First-principles data

r²SCAN+rVV10//rev-vdW-DF2 predicts that the reaction HCOOH* → HCOO* + H* on Rh(111) precovered with 9.9 F per nm² (1.01 nm² cell) (remark: the same calculation in rev-vdW-DF2 missed its lab check on clean surfaces' barriers; the barrier may be too high, as the path starts above the reactants' lowest state; the slab's lower magnetic state isn't used) has an Ea from the adsorbed reactant of 1.43 eV and an Ea,rev (from separately adsorbed products) of 0.96 eV.
PBEsol predicts that the band of the symmetric N-H stretch of NH2 bonded to Si (one mode per cell) at the reacting site after the step N-H* + HfI4 → N-HfI3* + HI on β-Si3N4(0001) with 6.0 NH2 and 6.0 NH per nm² (1.5 nm² cell) (remark: not checked against measurements; the product may have lower forms) has an absolute IR intensity A per cell (E-field perpendicular to the surface) of 1.9 km/mol.
rev-vdW-DF2 predicts that the dissociation of adsorbed Al(CH3)3Br into adsorbed Al(CH3)3 and Br on the C-covered, Al-terminated Al3Ta(110) surface (8.6 C nm⁻²) (1.4 nm² cell) (remark: the layer has a lower arrangement that the search missed; the surface itself rearranges; counts from the reactant's rearranged layer; may include a further rebuilding of the surface) has a stretched Al-Br bond length in the TS geometry (bond breaking) of 4.04 Å, a magnitude of the imaginary frequency at the transition state in the rigid-slab approximation of 45 cm^-1 and a ZPVE correction to the forward barrier height of -0.05 eV.
RPBE//r²SCAN+rVV10 gives the reaction WCl5 → WCl4* + Cl* (dissociative adsorption) on clean Ag(111) (1.15 nm² cell) (remark: r2SCAN+rVV10 missed its lab check on barriers) a barrier height referenced to the adsorbed state of 0.40 eV, a saddle-point energy relative to the separated reactants of 0.82 eV, an Ea,rev of 0.14 eV and an overall activation energy, largest rise from any state to a later one of 0.82 eV.
optB88-vdW//rev-vdW-DF2 gives an Al/Cu-terminated η2-CuAl(001) slab (axes b < c < a) with adsorbed atomic Cl (1.23 nm² cell) (remark: not checked against measurements; the surface itself rearranges) a mean reaction energy per adsorbate for forming the adlayer from Cl2(g), at 8.1 nm⁻² of -2.34 eV and a mean reaction energy per adsorbate for forming the adlayer from Cl2(g), at 9.7 nm⁻² of -2.20 eV.
HSE06 predicts that a complex of a germanium-on-gallium substitution and a nitrogen-on-oxygen substitution in β-gallium(III) oxide (charge +1, spin 1/2, on the Ga site with 4 O at a mean 1.84 Å and the O site with 3 Ga at a mean 1.87 Å, about C1 symmetry, nucleus: Ga with 5 O at 1.94 to 2.09 Å and 1 N at 2.01 Å, 2.01 Å from the atom with the most spin) (remark: the isotropic part lacks core polarization) has a ⁶⁹Ga A-tensor eigenvalue of least magnitude of -78.0 MHz, a ⁶⁹Ga A-tensor eigenvalue of intermediate magnitude of -80.4 MHz and a ⁶⁹Ga A-tensor eigenvalue of largest magnitude of -83.2 MHz.
PBE0-D3(BJ)/SMD//B3LYP-D4 with 12 explicit outer waters predicts that the solution equilibrium [Cr(H2O)6]^3+ + C2H4O7P2^4- <=> [Cr(C2H4O7P2)(H2O)4]^- + 2 H2O (water as solvent) (ligand, in any protonation state: 1-hydroxyethane-1,1-diphosphonate) (remark: the same calculation in ωB97M-V/SMD missed its lab check; the method's mean absolute error on like measurements is 3.3 log units) has a log10 of the stability constant at 25 °C of 25.1.
CCSD(T)//ωB97X-D3(BJ) gives the gas-phase reaction e + TaCl3Br2 → TaCl2Br2 + Cl⁺ + 2e (remark: not checked against measurements) a thermodynamic energy threshold E_thr at 0 K of 16.45 eV.
HSE06 gives a complex of a lanthanum-on-hafnium substitution and a silicon antisite on the hafnium site in zircon-type hafnium orthosilicate (charge -2, spin 1/2, about C1 symmetry, nucleus: O with 2 Si at 1.64 to 1.71 Å and 1 La at 2.46 Å, 1.71 Å from the atom with the most spin) a site-projected net spin of p character (PAW sphere) of 0.025 electrons.
HSE06 on r²SCAN geometries predicts that an In atom (bonded to 5 O; 3.82 Å from the defect) at interstitial H (charge -1; as H on metal; nearest metals Ga at 1.6 Å, In at 2.1 Å, Zn at 2.9 Å, Zn at 3.4 Å and Zn at 3.4 Å) in a-In–Ga–Zn–O with cation ratio In:Ga:Zn = 1:2:1 (remark: such values missed their lab check, which had only other elements; a learned potential made the glass; usually not the lowest form at this charge; includes a lasting rearrangement of the glass) has a C_Q(¹¹⁵In) of -270 MHz.
HSE06 predicts that a complex of a carbon-on-oxygen substitution and a scandium-on-hafnium substitution in ferroelectric orthorhombic hafnia (charge 0, spin 1/2, on the O site with 3 Hf at a mean 2.10 Å, about C1 symmetry, nucleus: O with 3 Hf at 2.04 to 2.12 Å, 2.65 Å from the atom with the most spin) (remark: this charge is never the stable one; the electron may be partly the host's own) has a site-projected net spin of p character (PAW sphere) of 0.017 electrons.
DD-PBE0 on HSE06 geometries gives a complex of an arsenic-on-germanium substitution and an arsenic-on-germanium substitution in argutite (germania) (charge +1, spin 1/2, about C2v symmetry, nucleus: O with 2 Ge at 1.87 to 1.88 Å and 1 As at 1.94 Å, 1.94 Å from the atom with the most spin, mean of 2 alike) (remark: this charge is never the stable one) a ¹⁷O isotropic hyperfine coupling constant of -116 MHz, an axial component of the ¹⁷O hyperfine tensor, (A∥ − A_iso)/2 of -11.7 MHz, a nuclear quadrupole coupling constant of ¹⁷O of 8.28 MHz and a spin-up minus spin-down electron count in the atom's Voronoi cell of 0.076 electrons.
HSE06 on r²SCAN geometries predicts that an O atom (bonded to 1 Ga and 3 Zn; 3.32 Å from the defect) at interstitial H (charge -1; as a hydroxyl; nearest metals Ga at 2.3 Å, Zn at 2.4 Å, Zn at 2.6 Å, Zn at 2.7 Å and Zn at 3.0 Å) in amorphous GaZnO_x (Ga/Zn = 1/2) (remark: such values missed their lab check; a learned potential made the glass; metals trap two of the electrons, and in HSE06 such forms are almost never as stable as charge +1; includes a lasting rearrangement of the glass) has a nuclear quadrupole coupling constant C_Q of ¹⁷O of -1.83 MHz.
r²SCAN+rVV10 gives SiH(NMe2)3 adsorbed on fluorinated rutile SnO2(110), with 4.7 terminal F and 4.7 bridging F per nm² (coverage 0.78 per nm², intact) (remark: the gap nearly closes, so it's sensitive to the cell and method; at best metastable, as a reacted form is lower in r2SCAN+rVV10) an adsorbate net charge from Bader analysis of 0.91 e, an adsorbate-induced shift of the vacuum level of -3.48 eV and a magnitude of the net Hirshfeld spin moment on the adsorbate of 0.88 μ_B.
ωB97M-V/SMD//B3LYP-D4 gives Ge–H oxidation in Ge(SiH3)2(OH)–H (SiGe model cluster) by HO2⁻(aq) (3 further explicit waters, etchant at 1 mol/L, one-step oxidation) (remark: this method missed its lab check) a Gibbs free energy of association of the separated reactants into the reactant complex at 25 °C of 22.1 kJ/mol and a ΔGPC relative to isolated reactants (T = 25 °C) of -356.3 kJ/mol.
PBEsol predicts that amorphous Ru36Al24C40 (a-Ru36Al24C40) (melt-quenched) (remark: some light atoms bonded to each other; not fully relaxed; a learned potential made the glass) has a density of states at the Fermi level of 0.35 states/(eV atom).
r²SCAN on HSE06 geometries predicts that a sulfur substitutional in silicon-I (charge +1, spin 1/2, about Td symmetry, nucleus: Si with 3 Si at 2.34 Å and 1 S at 2.44 Å, with the most spin, mean of 4 alike) (remark: the isotropic part lacks core polarization) has a ²⁹Si isotropic hf coupling (Axx + Ayy + Azz)/3 of -36.5 MHz and a ²⁹Si dipolar hyperfine coupling T (A∥ = a_iso + 2T) of -12.1 MHz.
rev-vdW-DF2 gives an ordered monolayer of the thiol C18H38S (R-SH → RS* + ½ H2, R = octadecyl) on clean TiC(100) surface (3.57 molecules per nm², 1 per cell) a count of tail torsion angles in the gauche state of 0 per cell, an average number of bonds to the surface of 3 per molecule, a S_ads–C_surf bond distance of 1.81 Å and a mean d(S_mol–Ti_surf) of 2.53 Å.
HSE06 gives a complex of a beryllium-on-aluminum substitution and a germanium-on-aluminum substitution in wurtzite aluminum nitride (charge +1, spin 1/2, about C1 symmetry, nucleus: N with 3 Al at 1.88 to 1.89 Å, with the most spin) an isotropic ¹⁴N hfcc of 22.3 MHz, a dipolar hyperfine coupling T of ¹⁴N (A∥ = A_iso + 2T) of 35.3 MHz, a CQ(¹⁴N) of 5.71 MHz, an EFG asymmetry parameter η of 0.01, a spin-up minus spin-down electron count in the atom's Voronoi cell of 0.765 electrons and a net s-electron spin within the atom's projector augmented-wave sphere of 0.018 electrons.
r2SCAN predicts that a (001)-oriented surface of SiO2 (silicon dioxide) (space group P4_12_12, #92) (α-cristobalite structure, 20.7 Å slab, cut between atomic planes 0.79 Å apart, with O outermost on both sides, reconstructed in a cell of 4.97 × 9.94 Å, for the Si atom 1.13 Å below the outermost atom) (remark: may depend on the slab's thickness; the slab may have begun to change phase, so it may depend on the thickness) has a Bader charge of 3.23 e and a d_min(Si-O) of 1.601 Å.
RPBE on rescaled PBEsol geometries predicts that a foreign Mo atom on the (111) crystal face of Ir (iridium) (space group Fm-3m, #225) (unreconstructed, with the B step (close-packed, with a triangular microfacet), on the vicinal (332) surface with terraces 12.5 Å wide, one Mo per 8.1 Å of step, with Mo in place of a top-layer Ir atom at the step's foot) has a Mo site moment, m(Mo) of 0.0 μ_B.
r²SCAN with semicore states predicts that an O atom (bonded to 1 Ga and 2 Zn at 1.86 to 1.93 Å) in amorphous Ga-Zn oxide (Ga:Zn = 5:1) (defect-free, quenched sample 4) (remark: such values missed their lab check; a learned potential made the glass) has a nuclear quadrupole coupling constant C_Q of ¹⁷O of 5.34 MHz.
r2SCAN predicts that an In atom (bonded to 5 O and 1 H; to 6 O without the defect; 2.19 Å from the defect) at an O vacancy holding one H (charge +1; as H on metal; the missing O was bonded to 3 In; nearest metals In at 2.1 Å, In at 2.3 Å, In at 2.5 Å, In at 3.1 Å and In at 3.2 Å) in a-In–Ga–Zn–O with cation ratio In:Ga:Zn = 4:1:1 (remark: not checked against measurements; a learned potential made the glass; without the cell's charged background, about 0.2 eV higher per unit of positive charge; with the core hole its sign may differ) has an initial-state In 1s core-level shift (CLS) from the mean In binding energy in the defect-free film of 0.50 eV and a change in the atom's initial-state In 1s binding energy on introducing the defect of 0.49 eV.
r²SCAN ΔSCF on r²SCAN+rVV10 geometries predicts that a surface Ti atom (bonded to 5 O and Cl; 2.7 Å below the adsorbate-free surface's top heavy atom) beside reacted F2 (split into 2 × F (on Ti)) on chlorinated rutile TiO2(110), with 2.6 terminal Cl and 2.6 bridging Cl per nm² (coverage 0.87 per nm²) (remark: its lab check passed, but had no case like this; its calibration, in a metal, may not carry over; other products may be lower; less sure, as electrons probably drifted into a level that the hole pulls down; less sure for a transition metal in a compound) has a Ti 2p3/2 binding energy (referenced to the vacuum level of the adsorbate-free surface, calibrated to one measured line) of 464.14 eV.
r²SCAN+rVV10 predicts that AlMe2(OiPr) adsorbed on bare TiN(111), ending in Ti (coverage 1.08 per nm², reacted: split into AlC5H12O (on Ti) and H (on Ti), 1 C-H bond opened) (remark: this method missed its lab check; the slab's magnetism is unchecked; the slab's magnetism is probably much exaggerated; counts from the monomer, though the vapour can be largely dimers; other products may be lower) has an energy change on reactive adsorption of the gas-phase molecule (negative if exothermic) of -5.09 eV.
HSE06//r²SCAN+rVV10 predicts that O/GaAs(110) with 17.7 O atoms nm⁻² adsorbed on the originally clean surface (1.35 nm² cell) (remark: a rebuilt layer, which a real surface needn't reach; r2SCAN+rVV10 missed its lab check on level shifts) has a shift of the vacuum level from the unmodified surface, relative to the potential deep in the slab of 0.28 eV.
HSE06 ΔSCF predicts that an N atom (bonded to 3 Si at 1.70 to 1.74 Å; 2.4 Å from the defect's centre; 2.1 Å into the amorphous Si4O5N2 from the interface) at a Si dangling bond (backed by two N and one O) with added Cl (charge 0; 2.3 Å into the amorphous Si4O5N2 from the interface) in a stack of Si4O5N2 on Si(001) (remark: atoms' shifts narrowly missed their lab check; one small model of the interface) has a N 1s binding energy shift with respect to the same atom without the defect of 0.16 eV.
HISS gives interstitial H near the interface of HfO2 on GaN(0001) (2.4 Å into the GaN from interface 2, the N face, (000-1), of GaN against HfO2, bonded to 1 N at charge +1, bonded to 3 Ga at charge -1, Fermi level at the VBM of GaN, against H2 molecules) (remark: one site in one model; its depth differs with its charge; not checked against measurements) an E^f (q = +1) of -3.13 eV.
DD-RSH-CAM gives a copper-on-silicon substitution in Si2CN4 (silicon carbodiimide nitride) (space group Aea2, #41) a nearest-neighbour Cu–N distance, charge state +3 of 1.89 Å, an off-center displacement of Cu (charge state +3) of 1.04 Å, a nearest-neighbour Cu–N distance, charge state +2 of 1.91 Å, an off-center displacement of Cu (charge state +2) of 1.59 Å, a nearest-neighbour Cu–N distance, charge state +1 of 1.90 Å and an off-center displacement of Cu (charge state +1) of 1.48 Å.
HISS gives Ge_Al near the a-Al2O3/a-InGa3Zn2O8 interface (0.1 Å into the amorphous InGa3Zn2O8 from interface 1, at a site bonded to 5 O) (remark: one site in one model; shallow levels aren't counted) a q for E_VBM ≤ EF ≤ E_CBM in a-InGa3Zn2O8 of 1 e.
r2SCAN gives ZnS (zinc sulphide) (space group F-43m, #216) (in tension along [111], other stresses relaxed) a transverse strain ε_[1-10] under an applied tensile strain of 1% of -0.2 %, a transverse strain ε_[1-10] under an applied tensile strain of 2.5% of -0.6 %, a transverse strain ε_[1-10] under an applied tensile strain of 5% of -1.1 %, a transverse strain ε_[1-10] under an applied tensile strain of 7.5% of -1.5 %, a transverse strain ε_[1-10] under an applied tensile strain of 10% of -1.8 % and a transverse strain ε_[1-10] under an applied tensile strain of 12.5% of -2.0 %.
r2SCAN predicts that a Zn atom (bonded to 4 O; 2.81 Å from the defect) at interstitial H (charge +1; as a hydroxyl; nearest metals Zn at 2.4 Å, Zn at 2.6 Å, Zn at 2.6 Å, Zn at 2.8 Å and Zn at 2.9 Å) in amorphous InZnO_x (In/Zn = 1/5) (remark: not checked against measurements; a learned potential made the glass; includes a lasting rearrangement of the glass; without the cell's charged background, about 0.2 eV higher per unit of positive charge; with the core hole its sign may differ) has an initial-state Zn 1s core-level shift (CLS) from the mean Zn binding energy in the defect-free film of 0.26 eV and a change in the atom's initial-state Zn 1s binding energy on introducing the defect of -0.01 eV.